Task: estimate the r2SCAN, from the optical spectrum result for Ta7Ti (I4/mmm, no. 139) (wavelength: 633, thickness: 10).
Answer: intraband plasma frequency 6.05 eV